Computed values

We ran r2SCAN on an O atom (bonded to 2 Ga and 1 Zn; 3.95 Å from the defect) at interstitial H (charge -1; as a hydroxyl; nearest metals Zn at 2.4 Å, Ga at 2.5 Å, In at 2.6 Å, In at 2.7 Å and Zn at 3.0 Å) in amorphous InGaZnO$_4$ cooled from the melt at 3 K/ps (remark: such values missed their lab check; a learned potential made the glass; it may ionize in a larger cell; metals trap two of the electrons, and in HSE06 such forms are almost never as stable as charge +1; includes a lasting rearrangement of the glass) and found that its quadrupole coupling C_Q of ¹⁷O is 4.82 MHz and its field-gradient asymmetry η is 0.77.

When an O atom (neighbours Zn at 2.01 Å (which has 4 O), In at 2.08 Å (5 O), In at 2.09 Å (5 O); 2.56 Å from the defect) at an O vacancy holding one H (charge +1; as H on metal; the missing O was bonded to 1 In and 2 Ga; nearest metals Ga at 1.8 Å, In at 2.0 Å, Ga at 2.7 Å, Zn at 3.2 Å and In at 3.3 Å) in a-InGaZnO (In:Ga:Zn = 2:1:1) is calculated with r2SCAN (remark: such values missed their lab check; a learned potential made the glass), the quadrupole coupling C_Q of ¹⁷O is 3.67 MHz and the field-gradient asymmetry η is 0.64.

When an O atom (bonded to 4 In; 3.67 Å from the defect) at interstitial H (charge +1; as a hydroxyl; nearest metals Zn at 2.6 Å, Zn at 2.6 Å, In at 2.6 Å, Zn at 2.8 Å and Zn at 2.8 Å) in a-InGaZnO (In:Ga:Zn = 5:1:6) is calculated with r2SCAN (remark: such values missed their lab check; a learned potential made the glass; includes a lasting rearrangement of the glass), the quadrupole coupling C_Q of ¹⁷O is -2.35 MHz and the field-gradient asymmetry η is 0.55.

We ran HSE06 on r2SCAN geometries on an O atom (bonded to 1 Ga and 2 Zn; 3.42 Å from the defect) at an O vacancy holding two H (charge +2; as one H on metal and a hydroxyl; the missing O was bonded to 1 Ga and 3 Zn; nearest metals Zn at 1.8 Å, Zn at 1.9 Å, Zn at 2.1 Å, Ga at 2.4 Å and In at 3.4 Å) in a-InGaZnO (In:Ga:Zn = 1:2:1) (remark: such values missed their lab check; a learned potential made the glass; the sign means little, as η is near 1) and found that its quadrupole coupling C_Q of ¹⁷O is 3.12 MHz.

We ran r2SCAN on an O atom (bonded to 1 In and 3 Zn; 3.43 Å from the defect) at interstitial H (charge +1; as a hydroxyl; nearest metals Zn at 2.5 Å, Zn at 2.5 Å, Zn at 2.5 Å, Zn at 2.6 Å and Zn at 2.7 Å) in amorphous oxide of In and Zn in the atomic ratio 1:5 (remark: such values missed their lab check; a learned potential made the glass; the sign means little, as η is near 1) and found that its quadrupole coupling C_Q of ¹⁷O is 0.95 MHz and its field-gradient asymmetry η is 0.90.

When an O atom (neighbours Ga at 1.95 Å (which has 5 O), In at 2.10 Å (6 O), In at 2.11 Å (6 O); 3.62 Å from the defect) at an O vacancy (charge 0; the missing O was bonded to 2 In and 1 Ga; nearest metals Ga at 1.6 Å, In at 1.9 Å, In at 2.4 Å, Ga at 3.0 Å and Ga at 3.4 Å) in amorphous oxide of In and Ga in the atomic ratio 1:2 is calculated with LAK on r2SCAN geometries (remark: such values missed their lab check; a learned potential made the glass), the quadrupole coupling C_Q of ¹⁷O is 4.78 MHz and the field-gradient asymmetry η is 0.38.

We ran r2SCAN with semicore states on an O atom (bonded to 2 Ga and 1 Zn at 1.84 to 2.00 Å) in a-InGaZnO (In:Ga:Zn = 1:3:2) (defect-free, quenched sample 7) (remark: such values missed their lab check; a learned potential made the glass) and found that its quadrupole coupling C_Q of ¹⁷O is 4.09 MHz.

When an O atom (bonded to 2 In and 2 Ga; 3.05 Å from the defect) at interstitial H (charge -1; as a hydroxyl; nearest metals Zn at 2.3 Å, Ga at 2.4 Å, Ga at 2.4 Å, In at 2.8 Å and In at 2.9 Å) in a-InGaZnO (In:Ga:Zn = 2:2:1) is calculated with r2SCAN (remark: such values missed their lab check; a learned potential made the glass; it may ionize in a larger cell; metals trap two of the electrons, and in HSE06 such forms are almost never as stable as charge +1), the quadrupole coupling C_Q of ¹⁷O is 2.91 MHz and the field-gradient asymmetry η is 0.71.

We ran HSE06 on r2SCAN geometries on an O atom (of a hydroxyl; neighbours In at 2.13 Å (which has 6 O), In at 2.35 Å (6 O), In at 2.63 Å (6 O); H at 0.991 Å; 0.99 Å from the defect) at an O vacancy holding two H (charge +2; as one H on metal and a hydroxyl; the missing O was bonded to 3 In; nearest metals In at 1.8 Å, In at 2.5 Å, In at 2.7 Å, Zn at 3.3 Å and In at 3.5 Å) in a-InGaZnO (In:Ga:Zn = 3:1:1) (remark: such values missed their lab check; a learned potential made the glass; the sign means little, as η is near 1) and found that its quadrupole coupling C_Q of ¹⁷O is 4.83 MHz and its field-gradient asymmetry η is 0.93.

When an O atom (bonded to 1 In, 1 Ga and 2 Zn; 3.95 Å from the defect) at an O vacancy holding one H (charge -1; as H on metal; the missing O was bonded to 2 Ga and 1 Zn; nearest metals Zn at 1.7 Å, Ga at 1.8 Å, Ga at 2.6 Å, Zn at 2.9 Å and In at 3.2 Å) in a-InGaZnO (In:Ga:Zn = 2:1:2) is calculated with HSE06 on r2SCAN geometries (remark: such values missed their lab check; a learned potential made the glass; it may ionize in a larger cell; metals trap two of the electrons, and in HSE06 such forms are almost never as stable as charge +1; includes a lasting rearrangement of the glass), the quadrupole coupling C_Q of ¹⁷O is 3.86 MHz.

When an O atom (bonded to 2 Ga and 1 Zn; 3.44 Å from the defect) at an O vacancy holding one H (charge +1; as H on metal; the missing O was bonded to 1 In and 2 Zn; nearest metals Zn at 1.9 Å, In at 2.1 Å, Zn at 2.4 Å, Zn at 3.0 Å and Zn at 3.0 Å) in amorphous In-Ga-Zn oxide (In:Ga:Zn = 1:3:6) is calculated with LAK on r2SCAN geometries (remark: such values missed their lab check; a learned potential made the glass), the quadrupole coupling C_Q of ¹⁷O is 5.10 MHz.

When an O atom (bonded to 3 In; to 2 In and 1 Ga without the defect; 3.55 Å from the defect) at interstitial H (charge +1; as a hydroxyl; nearest metals In at 2.7 Å, In at 2.7 Å, In at 2.8 Å, In at 3.0 Å and In at 3.1 Å) in a-InGaZnO (In:Ga:Zn = 4:1:1) is calculated with r2SCAN (remark: such values missed their lab check; a learned potential made the glass; the structure isn't a minimum in HSE06; includes a lasting rearrangement of the glass), the quadrupole coupling C_Q of ¹⁷O is 4.33 MHz and the field-gradient asymmetry η is 0.37.

We ran r2SCAN on an O atom (bonded to 4 In at 2.13 to 2.28 Å) in In$_2$O$_3$ in the amorphous state (defect-free, quenched sample 1) (remark: such values missed their lab check; a learned potential made the glass) and found that its quadrupole coupling C_Q of ¹⁷O is -1.04 MHz and its field-gradient asymmetry η is 0.32.

We ran HSE06 on r2SCAN geometries on an O atom (bonded to 4 In; 2.78 Å from the defect) at interstitial H (charge -1; as a hydroxyl; nearest metals In at 2.6 Å, In at 2.8 Å, In at 2.8 Å, In at 2.9 Å and Ga at 3.0 Å) in amorphous oxide of In and Ga in the atomic ratio 3:1 (remark: such values missed their lab check; a learned potential made the glass; the structure isn't a minimum in HSE06; it may ionize in a larger cell; metals trap two of the electrons, and in HSE06 such forms are almost never as stable as charge +1; includes a lasting rearrangement of the glass) and found that its quadrupole coupling C_Q of ¹⁷O is 2.44 MHz.

When an O atom (bonded to 3 In at 2.07 to 2.09 Å) in a-InGaZnO (In:Ga:Zn = 10:1:1) (defect-free, quenched sample 2) is calculated with HSE06 on r2SCAN geometries (remark: such values missed their lab check; a learned potential made the glass), the quadrupole coupling C_Q of ¹⁷O is 5.50 MHz.

When an O atom (bonded to 3 Ga; 3.10 Å from the defect) at interstitial H (charge -1; as a hydroxyl; nearest metals Ga at 2.2 Å, Ga at 2.7 Å, Ga at 3.0 Å, Ga at 3.2 Å and Ga at 3.3 Å) in Ga$_2$O$_3$ in the amorphous state is calculated with LAK on r2SCAN geometries (remark: such values missed their lab check; a learned potential made the glass; metals trap two of the electrons, and in HSE06 such forms are almost never as stable as charge +1; includes a lasting rearrangement of the glass), the quadrupole coupling C_Q of ¹⁷O is 5.90 MHz.